the Σ29 (520)[001] symmetric tilt grain boundary in rock-salt TiN; RPBE (remark: not checked against measurements); grain boundary energy: 1.626 J/m²
asymmetric 33.6° grain boundary (-2 -13 5)/(-3 -3 2) (Σ33) in CsCl-type IrAl; RPBE (remark: not checked against measurements; a lower structure may exist); grain boundary energy: 1.26 J/m²
asymmetric 54.0° grain boundary (-2 -11 8)/(-4 -1 2) (Σ63) in fcc Rh; RPBE (remark: not checked against measurements); grain boundary energy: 1.45 J/m²
Σ25 (430)[001] symmetric tilt grain boundary in CsCl-type NiAl; PBEsol (remark: not checked against measurements; may depend on the cell's size); grain boundary energy: 0.994 J/m²
the Σ5 (001) twist grain boundary in C11b MoSi2; PBEsol (remark: not checked against measurements); grain boundary energy: 2.352 J/m²
(43$\bar{7}$4) twin boundary in hcp Ru; RPBE (remark: the same calculation in r2SCAN missed its lab check; a lower structure may exist; may depend on the cell's size); grain boundary energy: 1.851 J/m²
Σ77 (645)[11-2] symmetric tilt grain boundary in CsCl-type RhAl; r2SCAN (remark: not checked against measurements); grain boundary energy: 1.726 J/m²; excess volume per area: 0.45 Å
the Σ41 (443)[1-10] symmetric tilt grain boundary in fcc Al; RPBE (remark: the same calculation in r2SCAN missed its lab check); grain boundary energy: 0.375 J/m²
the asymmetric 48.2° grain boundary (5 -7 1)/(-1 -1 1) (Σ15) in L12 Ni3Si; r2SCAN (remark: not checked against measurements); grain boundary energy: 1.35 J/m²
asymmetric 52.2° grain boundary (3 -4 0)/(2 -11 10) (Σ75) in bcc W; r2SCAN (remark: not checked against measurements); grain boundary energy: 2.65 J/m²
the Σ3 (33-2)/(-1 -1 14)[1-10] asymmetric tilt grain boundary in bcc Mo; r2SCAN (remark: this method missed its lab check); grain boundary energy: 1.291 J/m²; excess volume per area: 0.14 Å
(11$\bar{2}$0) twin–matrix interface in MoP (structure type WC); r2SCAN (remark: not checked against measurements); grain boundary energy: 0.952 J/m²; excess volume per area: 0.46 Å
Σ19 (331)[1-10] symmetric tilt grain boundary in fluorite CoSi2; PBEsol (remark: not checked against measurements; may include another fault beside the boundary; a lower structure may exist); grain boundary energy: 0.859 J/m²
Σ19 (532)[-111] symmetric tilt grain boundary in rock-salt MgO; HSE06 (remark: not checked against measurements); grain boundary energy: 2.624 J/m²
Σ15 (5-12)[11-2] symmetric tilt grain boundary in fcc Au; RPBE (remark: the same calculation in r2SCAN missed its lab check); grain boundary energy: 0.336 J/m²
the asymmetric 27.8° grain boundary (2 -8 7)/(-10 4 1) (Σ13) in fcc Cu; PBEsol (remark: not checked against measurements; sensitive to the k-points); grain boundary energy: 0.85 J/m²
Σ27 (115)[1-10] symmetric tilt grain boundary in fluorite NiSi2; RPBE (remark: not checked against measurements); grain boundary energy: 0.595 J/m²
(50$\bar{5}$4) twin boundary of TaN in its WC-type structure; PBEsol (remark: not checked against measurements; a lower structure may exist); grain boundary energy: 2.550 J/m²
[1$\bar{1}$0] symmetric tilt Σ51(551) GB in face-centred cubic Ir; PBEsol (remark: the same calculation in r2SCAN missed its lab check); grain boundary energy: 1.637 J/m²
Σ59 (3 3 10)[1-10] symmetric tilt grain boundary in bcc Ta; PBEsol (remark: the same calculation in r2SCAN missed its lab check; may depend on the cell's size); grain boundary energy: 1.385 J/m²
(012) twin–matrix interface in NiSi (structure type MnP); r2SCAN (remark: not checked against measurements); grain boundary energy: 0.956 J/m²; excess volume per area: 0.16 Å
the Σ17 (530)[001] symmetric tilt grain boundary in C11b WSi2; PBEsol (remark: not checked against measurements); grain boundary energy: 1.740 J/m²
Σ21 (4-21)[11-2] symmetric tilt grain boundary in bcc Nb; PBEsol (remark: the same calculation in r2SCAN missed its lab check); grain boundary energy: 1.289 J/m²
Σ67 (337)[1-10] symmetric tilt grain boundary in rock-salt TiC; PBEsol (remark: not checked against measurements); grain boundary energy: 1.988 J/m²
Σ25 (534)[11-2] symmetric tilt grain boundary in diamond-cubic Si; r2SCAN (remark: not checked against measurements); grain boundary energy: 0.846 J/m²; excess volume per area: 0.11 Å
asymmetric 27.8° grain boundary (2 -8 7)/(-10 4 1) (Σ13) in CsCl-type RuAl; PBEsol (remark: not checked against measurements; a lower structure may exist); grain boundary energy: 1.77 J/m²
Σ3 (111)[1-10] symmetric tilt grain boundary in diamond-cubic Ge; PBEsol (remark: not checked against measurements); grain boundary energy: 0.029 J/m²
(212) twin boundary in rutile TiO2; PBEsol (remark: not checked against measurements; may depend on the cell's size); grain boundary energy: 0.710 J/m²
bcc Fe Σ11[1$\bar{1}$0](113) symmetric tilt GB; r2SCAN (remark: this method missed its lab check; r2SCAN probably overstates its magnetism); grain boundary energy: 1.365 J/m²; excess volume per area: 0.31 Å
the (103)[010] symmetric tilt grain boundary in β-Sn; PBEsol (remark: the same calculation in r2SCAN missed its lab check; may depend on the cell's size; sensitive to the k-points); grain boundary energy: 0.268 J/m²
(20$\bar{2}$1)/(20$\bar{2}$1) symmetric tilt interface with common [1$\bar{2}$10] axis between two grains of hcp Os; RPBE (remark: the same calculation in r2SCAN missed its lab check); grain boundary energy: 1.173 J/m²
Σ5 (210)[001] symmetric tilt grain boundary in rock-salt TaC; r2SCAN (remark: not checked against measurements); grain boundary energy: 1.807 J/m²; excess volume per area: 1.01 Å